Calculated properties

formula; symmetry; case; functional; remark; result
initially adsorbate-free p(2×2) buckled-dimer Si0.5Ge0.5(100), bearing 13.1 adsorbed O atoms per nm²; -; removal of one surface atom as Ge(g), 1.23 nm² cell; RPBE//r²SCAN+rVV10; "not checked against measurements; a rebuilt layer, which a real surface needn't reach; an upper bound; one random arrangement of the alloy"; removal energy (at the easiest site found, with any ligands taken from the surface) 3.78 eV
gas-phase dissociative ionization e⁻ + CuF(hfac) → CuF⁺ + hfac + 2 e⁻; -; hfac: hexafluoroacetylacetonato; B2GP-PLYP-D3(BJ)//ωB97X-D3(BJ); not checked against measurements; thermochemical threshold energy at 0 K 13.87 eV
pristine Al(111); -; "C atom (in C6MoO5; bonded to Mo, and to 3 Al of the surface) of reacted Mo(CO)6 (split into C6MoO5 (on Al) and O (on Al)), coverage 0.91 per nm²"; PBEsol ΔSCF on r²SCAN+rVV10 geometries; "its lab check passed, but had no case like this; other products may be lower"; core-level C 1s binding energy (from the Fermi level, calibrated to one measured line) 281.84 eV
homogeneous gas reaction in which SiHF3 and SiH4 swap ligands to yield SiH2F2 and SiH3F; -; -; ωB97X-D3(BJ); -; "activation entropy at 298 K and 1 bar (from separated reactants, singlet path) -130.3 J/(mol K); zero-point contribution to the activation enthalpy (from separated reactants, singlet path) 7.9 kJ/mol"
hydroxylated α-Al2O3(0001) surface with 15.3 nm⁻² of bridging OH; -; reaction O-H* + Ti(C5Me5)(OMe)3 → O-Ti(C5Me5)(OMe)2* + MeOH (first ligand exchange), 1.37 nm² cell; HSE06-D3(BJ)//r²SCAN+rVV10; -; "calculated gap of the thin slab with its surface states (before the step) 5.60 eV; highest occupied level of the slab (before the step, relative to vacuum) -6.36 eV; lowest unoccupied level of the slab (before the step, relative to vacuum) -0.76 eV; calculated gap of the thin slab with its surface states (at the transition state) 3.69 eV"
non-crystalline In-Ga oxide of metal composition In:Ga = 1:1; -; "Ga atom (with a share of the trapped electrons; neighbours O at 1.86, 1.88 and 2.13 Å; nearest metal Ga at 2.58 Å; 1.56 Å from the defect) at an O vacancy holding one H (charge -1; as H on metal; the missing O was bonded to 1 In and 2 Ga; nearest metals Ga at 1.6 Å, Ga at 1.6 Å, In at 2.3 Å, In at 3.4 Å and Ga at 3.6 Å)"; r2SCAN meta-GGA; "a learned potential made the glass; metals trap two of the electrons, and in HSE06 such forms are almost never as stable as charge +1"; gain of s electrons in the atom's sphere (relative to the same atom without the defect) 0.11
isolated slab with 6 metal-atom layers built from bulk ferroelectric Pca21 ZrO2 in the (100) orientation; -; polar axis c, 1×2 cell, bare, doped with 2 Lu for Zr and 1 O vacancy per 51 Å² cell, dopants in the outermost cation layer; PBEsol on r²SCAN+rVV10 geometries; "the same calculation in r2SCAN+rVV10 missed its lab check; the doped film is only metastable; the doped film is only metastable with the dopants in the middle; includes a rearrangement of a face with the dopants in the middle"; segregation energy from the film's middle (negative if favorable) -0.258 eV per Lu
gas-phase dissociative ionization e⁻ + Co(CO)2(NO)(py) → Co(CO)2(py)⁺ + NO + 2 e⁻; -; py: pyridine; PBE0-D3(BJ)//ωB97X-D3(BJ); not checked against measurements; thermochemical threshold energy at 0 K 7.57 eV
a-In–Ga–Zn–O with cation ratio In:Ga:Zn = 1:4:1; -; Ga atom (bonded to 5 O at 1.87 to 1.98 Å), defect-free, quenched sample 4; r²SCAN with semicore states; "such values missed their lab check; a learned potential made the glass"; quadrupole coupling C_Q of ⁷¹Ga 10.3 MHz
Be1 Cu1; Pm-3m, No. 221; brittle cleavage parallel to the (100) crystallographic plane; r2SCAN meta-GGA; "this method missed its lab check; leaves out plastic flow and lattice trapping"; "Griffith mode-I fracture toughness (lowest over the crack front's directions) 0.91 MPa m^0.5; Griffith mode-I fracture toughness (highest over the crack front's directions) 0.97 MPa m^0.5"
pristine Al-O bond near the interface of non-crystalline Al2O3 on SnO(001); -; 0.4 Å into the amorphous Al2O3 from interface 1, total charge 0, reaction: Al-O + HF → Al-F + H-O; HSE06+D3(BJ); "one path at one site in one model; the bonds that change differ from those named; an end point may not be fully relaxed; may include a change elsewhere in the stack; the path dips below its start; not checked against measurements"; energy of the initial state relative to the neutral site alone and HF in the gas 0.03 eV
MgO; Fm-3m; Re on Mg's site, net spin 1 μB at charge 0 and 0 μB at charge -1; HSE06 hybrid DFT; "the carrier changes its orbital on the way; such barriers missed their lab check, and real ones can be far lower"; "classical capture barrier from the configuration-coordinate curves (electron capture at charge 0) 0.01 eV; Marcus capture barrier (electron capture at charge 0) 0.01 eV"
wurtzite gallium nitride; P63mc, No. 186; Hg_Ga defect, charge 0, spin 1/2, about Cs symmetry, nucleus: Ga with 4 N at 1.92 to 1.95 Å, 4.79 Å from the atom with the most spin, mean of 2 alike; HSE06 hybrid DFT; -; "quadrupole coupling eQVzz/h of ⁶⁹Ga -8.08 MHz; field-gradient asymmetry η 0.13; net spin on the atom (in its Voronoi cell) 0.001 electrons; net d spin on the atom (in its PAW sphere) 0.001 electrons"
reaction CoCp(CO)2* → CoCp(CO)* + CO* on Co/Si-terminated CoSi(100) precovered with 20.5 Co per nm²; -; 1.56 nm² cell; harmonic transition-state theory on optB88-vdW//rev-vdW-DF2; "the same calculation in rev-vdW-DF2 missed its lab check on clean surfaces' barriers; a pose with a barely broken bond is lower; an adsorbate's ring lies on the surface, and has nearly left its metal; an adsorbed state may be short-lived; it may split as it lands; no saddle was found on the path; may be too fast, as any rise to the separated fragments isn't counted"; "log10 of the forward rate constant in s⁻¹ (200 °C) 12.6; log10 of the forward rate constant in s⁻¹ (300 °C) 12.7; log10 of the forward rate constant in s⁻¹ (400 °C) 12.8"
pristine Co(0001); -; ordered monolayer of the alkyne C8H6 (R-C≡CH → RCC* + ½ H2, R = phenyl), 3.81 molecules per nm², 2 per cell; rev-vdW-DF2; "not checked against measurements; uncertain by about 0.2 μB"; change in the ferromagnetic slab's spin moment on coating -1.6 μB per molecule
amorphous Ga-Zn oxide (Ga:Zn = 1:5); -; "Zn atom (bonded to 4 O; 3.26 Å from the defect) at an O vacancy holding one H (charge +1; as H on metal; the missing O was bonded to 5 Zn; nearest metals Zn at 1.9 Å, Zn at 2.3 Å, Zn at 2.3 Å, Zn at 2.4 Å and Zn at 2.7 Å)"; HSE06 on r²SCAN geometries; "such values missed their lab check; a learned potential made the glass"; quadrupole coupling C_Q of ⁶⁷Zn 30.0 MHz
IrCl(CO)3 on the (111) surface of iridium precovered with 5.8 CO species per nm²; -; 1.03 nm² cell; optB88-vdW//rev-vdW-DF2; "the same calculation in rev-vdW-DF2 missed its lab check on clean surfaces; the layer rearranges into a higher form than its reference, and a lower one may exist"; adsorption energy (negative if bound) -2.39 eV
diamond cubic Si; Fd-3m; Au on Si's site next to interstitial Na, in its lowest form at each charge; HSE06 hybrid DFT; the spin is unsure; "relaxation volume (charge +1, Fermi level at the valence band top) 16.9 Å³; relaxation volume (charge +1, Fermi level at the conduction band bottom) 14.1 Å³; slope of the formation energy with tensile biaxial strain in the (001) plane (charge +1, Fermi level at the valence band top, minimum over orientations) -247 meV/%; slope of the formation energy with tensile biaxial strain in the (001) plane (charge +1, Fermi level at the valence band top, maximum over orientations) -72 meV/%; slope of the formation energy with tensile strain under uniaxial stress along [110] (charge +1, Fermi level at the valence band top, minimum over orientations) -148 meV/%; slope of the formation energy with tensile strain under uniaxial stress along [110] (charge +1, Fermi level at the valence band top, maximum over orientations) -34 meV/%"
antipolar orthorhombic Pbca Hf0.5Zr0.5O2 with cation fractions of 3.12% calcium and 6.25% tantalum; -; stress-free, one quasi-random Zr15Hf14Ta2CaO64 cell; HSE06 on r²SCAN+rVV10 geometries; not checked against measurements; energy relative to the polar Pca21 phase -11.1 meV per formula unit
TiSi2 (titanium disilicide); Cmcm, No. 63; vacancy-assisted Rh migration, on Si's site, paired with a vacancy of Si, axes a < c < b; r2SCAN meta-GGA; not checked against measurements; solute-vacancy binding energy (positive if they attract) -0.21 eV
Ge substituting for Al at the Σ3 (111)[1-10] symmetric tilt grain boundary in CsCl-type RhAl; -; one solute atom per 0.61 nm²; DFT (PBEsol); not checked against measurements; segregation energy from a substitutional site in bulk RhAl (negative if bound) (most stable site) -0.77 eV
single Sn adatom at a densely packed step edge of Ni(100); -; -; transition-state theory on r²SCAN+rVV10 with RPBE's prefactor; this method missed its lab check on barriers; "rate per path of hopping on the terrace (25 °C) 1800 s⁻¹; rate per path of hopping on the terrace (100 °C) 120000 s⁻¹; rate per path of hopping on the terrace (250 °C) 1.4e+07 s⁻¹; rate per path of hopping on the terrace (400 °C) 2e+08 s⁻¹"
amorphous Ga-Zn oxide (Ga:Zn = 1:2); -; "O atom (bonded to 4 Zn; 3.56 Å from the defect) at interstitial H (charge -1; as a hydroxyl; nearest metals Zn at 2.4 Å, Zn at 2.5 Å, Ga at 2.6 Å, Zn at 2.7 Å and Ga at 3.2 Å)"; LAK on r²SCAN geometries; "such values missed their lab check; a learned potential made the glass; the structure isn't a minimum in HSE06; metals trap two of the electrons, and in HSE06 such forms are almost never as stable as charge +1; includes a lasting rearrangement of the glass"; quadrupole coupling C_Q of ¹⁷O -1.83 MHz
the aqueous cleavage of the Al-As bond of AlCl2(H2O)-AsH2 (a cluster model of AlAs) by H3PO4; -; 3 further explicit waters, etchant at 1 mol/L, an alternative to the lowest path found, a path on which the metal first binds the new group; r²SCAN-D4/SMD//B3LYP-D4; "this method missed its lab check; the metal has fewer neighbors than in many solids, so may react far more easily than its film; the metal may hold too few waters; ωB97M-V's barriers on metals are below measured ones"; Gibbs energy barrier at 25 °C (largest rise from the reactants or any minimum reached first) 55.7 kJ/mol